At the r2SCAN meta-GGA level, ordered Cd₀.₅Zn₀.₅S [Pmn2₁] shows an a-axis hole mass m_h,a of 0.39 mₑ, a hole effective mass along b of 1.9 mₑ and a hole effective mass along the c axis of 2.0 mₑ.
At the r²SCAN+rVV10 level, Ag1 Au1 Cs4 Sb2 [C2/m] shows a hole effective mass along b of 1.2 mₑ, an effective mass of holes at 15° to the bc-plane normal of 3.2 mₑ and a valence-band hole effective mass at an angle of 15° to c of 3.9 mₑ.